formula & case & method & remark & result \\
\hline
bare Cu(111) slab & reaction [C7H8N]* + HfCl4 → Cl* + [C7H8N]HfCl3 at a full inhibitor layer of p-toluidine (bound by toluidine → C7H8N* + ½ H2; 4.0 per nm²), less one molecule per cell,, 1.48 nm² cell & rev-vdW-DF2//r2SCAN+rVV10 & not checked against measurements & reaction energy from the separated reactants to the separated products 0.20 eV \\
bare C54 TiSi$_2$(001) surface & reaction C4H9S* → C4H9* + S* at a full inhibitor layer of butanethiol (bound by BuSH → C4H9S* + H*; 5.1 per nm²), 1.57 nm² cell & r2SCAN+rVV10 & this method missed its lab check on layers' densities and losses; the products may lie far above their lowest places; the slab has a lower form & reaction energy to the adsorbed products 0.55 eV \\